Computed values

Within HISS, CdGaPSe (R3m, No. 160) is found to have a maximum phonon frequency at Γ (simulation cell) of 362.6 cm⁻¹.
Within r²SCAN, HfSnO4 (Cmmm, No. 65) (at 3 GPa) is found to have a V/N of 12.1 Å^3/atom.
Within r²SCAN+SOC, In3AuBi4 (I-42m, No. 121) is found to have a V/N of 37.4 Å^3/atom.
Within GGA-PBEsol, Sr3BAsO3 (P63/mmc) is found to have a compression modulus of 59 GPa.
InGa3As2Sb2 (Amm2, No. 38) (at 6 GPa) was studied in B3LYP+SOC, where its V/N equals 26.0 Å^3/atom.
Within AM05, InAl2PAs2 (Immm) is found to have a V/N of 18.7 Å^3/atom.
antimony selenoiodide (SbSeI) (P63mc, No. 186) was studied in r²SCAN+D3(BJ), where its lowest optical phonon frequency at Γ (imaginary shown as negative) equals 18.12 cm⁻¹.
Cs4RbCuO2Se (P4/mmm, No. 123) was studied in r²SCAN+D4 (remark: doubtful), where its direction-averaged hole mass m_h (harmonic mean) equals 2.367 mₑ.
RuRhAu2 (I-4m2, No. 119) was studied in DFT-LDA, where its density of states within about 0.2 eV of the Fermi energy equals 1.439 states/eV per atom, its mean magnitude of the group velocity on the Fermi surface equals 2.241 10⁵ m/s, its shear modulus (VRH average) equals 69.66 GPa, its Hill-averaged Young's modulus equals 191.4 GPa, its C11 equals 304.0 GPa and its C12 equals 234.6 GPa.
Within GGA-PBEsol, NaIrS2 (P-3m1) (remark: doubtful) is found to have a static k value of 12.3.
Within HSE, Ag3C3N3TeS2 (Cm, No. 8) is found to have a V/N of 25.7 Å^3/atom.
K2Mg2Si2O7 (P-31m, No. 162) (at 4.5 GPa) was studied in SevenNet-0+D3(BJ) (machine-learned potential), where its V/N equals 10.9 Å^3/atom.